DFT results

PtZr2Ge2(100) surface in P4/mbm, 6.5 Å thick film
functional: r2SCAN+SOC
calculated minimum direct band gap: 0.276 eV

InRu4Hf5(110) surface in P4/mmm, 4.5 Å thick film
functional: r2SCAN+SOC
remark: doubtful: it includes the strain energy of another functional's geometry
surface energy γ: 1.99 J/m²

TiNb4 in C2/m
functional: PET-OMAD-S (machine-learned potential)
bulk elastic modulus: 136 GPa

Zn3Ta in P4/mmm, Al atom occupying a Zn lattice site (next to 4 Ta and 8 Zn), 1/24 substitution
functional: DFT-HSE06
ΔE_sub: 0.06 eV